Calculated properties

Compound, Space group, Theory, Remark, In5GaAs2Sb4–In5GaP2Sb4 mixing energy (Cm endmembers as reference) [meV/atom]
In5GaAsPSb4, Cm, SCAN, doubtful: it includes the strain energy of another functional's geometry, -0.230